Calculated properties

Formula & Case & Theory & Remark & Isotropic part of the ²⁹Si hyperfine tensor [MHz] & Anisotropic HF interaction constant b for ²⁹Si (defined by A∥ = a + 2b) [MHz] \\
\hline
silicon (Si) & interstitial Al, charge +2, spin 1/2, about Td symmetry, nucleus: Si with 4 Si at 2.36 to 2.43 Å and 1 Al at 2.77 Å, 2.77 Å from the atom with the most spin, mean of 6 alike & r2SCAN on HSE06 geometries & the isotropic part lacks core polarization & -23.2 & -0.65 \\